Calculated properties

| compound | theory | remark | log10 of the rate constant for desorption in s⁻¹ at 200 °C | log10 of the rate constant for desorption in s⁻¹ at 300 °C | log10 of the rate constant for desorption in s⁻¹ at 400 °C |
|---|---|---|---|---|---|
| Al(CH<sub>3</sub>)<sub>3</sub>/Rh(211) | detailed balance with unit sticking on optB88-vdW//rev-vdW-DF2 | the same calculation in rev-vdW-DF2 missed its lab check on binding energies; some starts fell apart, so it may be short-lived | -4.8 | -0.8 | 2.1 |